- bare a-InGaZnO4, surface Zn atom (bonded to 3 O, and to N of the adsorbate; 1.5 Å below the adsorbate-free surface's top heavy atom) beside intact adsorbed HfCp(NMe2)3, surface coverage 0.86 nm⁻²: HSE06 ΔSCF on r2SCAN+rVV10 geometries (remark: its lab check passed, but had no case like this; one small patch, and a learned potential made the glass; its calibration, in a metal, may not carry over) Zn 2p3/2 BE (vs. E_vac of the adsorbate-free surface, one-point calibration to experiment) 1027.26 eV
- fluorinated wurtzite ZnO(0001), with 5.6 bridging F per nm²: HSE06 ΔSCF on r2SCAN+rVV10 geometries (remark: its lab check passed, but had no case like this; the slab has an unscreened polarization field; its calibration, in a metal, may not carry over) zinc 2p3/2 ionisation energy (interior line, approx. 5 Å below the surface, relative to vacuum, calibrated against a single measured line) 1026.78 eV